{"compound": "MgAgAs-type ScAuSn", "method": "SevenNet-l3i5 (machine-learned potential)", "formation enthalpy [eV/atom]": -0.76}
{"compound": "Ga2Al3PSb4(11-20) slab", "space_group": "R3m, no. 160", "system": "8.5 Å thick film", "method": "PBEsol", "ionization potential (IP) [eV]": 4.86}
{"compound": "YGa2AlN4", "space_group": "Cmm2, no. 35", "method": "MACE-MPA-0+D3(BJ) (machine-learned potential)", "atomic volume [Å³ per atom]": 12.5}
{"compound": "Nb (niobium)", "system": "(001) film, thickness: approx. 12 Å", "method": "PBEsol", "DOS within ~0.2 eV of E_F [states/eV per atom]": 1.314}
{"compound": "D011 nickel trialuminide(010) slab", "system": "7.4 Å thick film", "method": "PET-OMat-S (machine-learned potential)", "surface energy γ [J/m2]": 1.45}
{"compound": "Cu2Sb", "space_group": "P4/nmm", "system": "(001) surface, 18.5 Å film", "method": "PBE", "surface energy γ [J/m2]": 0.45}
{"compound": "NbWSe3Te", "space_group": "P3m1", "system": "Ta substituting for Nb, 1 in 4", "method": "PBEsol", "remark": "doubtful: the average over energy may be far from the value at the Fermi level itself, and can even change the other way", "DOS within ~0.4 eV of E_F [states/eV per atom]": 0.464}
{"compound": "orthorhombic KCNS(010) slab", "system": "9.9 Å thick film", "method": "PBEsol", "surface energy γ [J/m2]": 0.18}
{"compound": "SnSi7", "space_group": "P-43m, no. 215", "system": "Si_Sn^{×}, Si-rich environment, 32 atoms per supercell", "method": "PW91", "remark": "doubtful: it includes the strain energy of another functional's geometry", "ΔE_f [eV]": -0.09}
{"compound": "TaNbN2", "space_group": "Amm2, no. 38", "system": "v_N^{×}, +3% biaxial strain in the (11-20) plane, 32-atom supercell", "method": "PBEsol", "DOS within ~0.4 eV of E_F [states/eV per atom]": 0.275}
{"compound": "NaPdPSe4", "space_group": "Fmmm, no. 69", "system": "P_Pd^{×}, periodic cell with 28 atoms", "method": "PBEsol", "average outward displacement of the defect's nearest neighbors [angstrom]": 0.010, "maximum atomic displacement in the host lattice [angstrom]": 0.095}
{"compound": "CsNiCl3 (cesium nickel chloride)", "space_group": "P6_3/mmc, no. 194", "system": "Cu_Ni, Cu doping level: 12.5%", "method": "PBE", "net magnetic moment of the simulation cell (spin only) [μB]": 15, "largest atomic spin magnetic moment [μB]": 1.464}
{"compound": "Ru8CuAl7", "space_group": "I4/mmm, no. 139", "method": "r2SCAN", "cell length a [angstrom]": 8.430, "c lattice constant [angstrom]": 5.941}
{"compound": "rutile iridium oxide(100) slab", "system": "6.7 Å thick film", "method": "PBEsol", "work function φ [eV]": 6.24}
{"compound": "Fe3Co2", "system": "(0001) film, ≈8-Å-thick layer, film plane {111} in the underlying cubic frame, outermost Co exchanged for Pd", "method": "PBEsol", "work function φ [eV]": 4.50}
{"compound": "Pd (palladium)", "system": "(001) slab, 9.7 Å thick film", "method": "PBEsol", "nearest-neighbor distance averaged over all atoms [angstrom]": 2.724, "slab thickness between the outermost nuclei [angstrom]": 7.686, "separation of the closest pair of atoms [angstrom]": 2.720}